| compound | space group | theory | result |
|---|---|---|---|
| orthorhombic As1 Ba4 I5 | Immm | DFT-LDA | calculated band gap 1.68 eV |
| hexagonal B4 Cr1 Fe1 | P6/mmm | DFT (PBEsol) | lowest optical phonon at the zone centre (negative if imaginary) 107.7 cm⁻¹ |
| tetragonal Nb3 S2 | I4/mmm | DFT-LDA | volume 16.2 Å³/atom |
| monoclinic Ca1 Cu2 Ge1 S2 Se2 | C2 | HSE06 hybrid DFT | density 4.277 g/cm³; mean distance to the nearest neighbour 2.347 Å; lattice constant a 11.36 Å; lattice constant b 6.048 Å; lattice constant c 6.073 Å; β of the conventional cell 120.7 ° |